Formula & System & Functional & Remark & IR intensity per cell with the field normal to the surface [km/mol] \\
\hline
alpha-cristobalite SiO$_{2}$ (101) surface carrying 4.9 × 10¹⁴ single silanols/cm² & band of the symmetric C-H stretch of CH3 bonded to Al (2 modes per cell) at the reacting site after the step Hf-O-H* + AlMe3 → Hf-O-AlMe2* + CH4 (earlier: HfCl4 binds at O-H and loses Cl as HCl, then H2O replaces the grafted group's Cl with OH, releasing HCl (three times)), in-plane cell area of 1.6 nm² & PBEsol & not checked against measurements; the product may have lower forms & 9.3 \\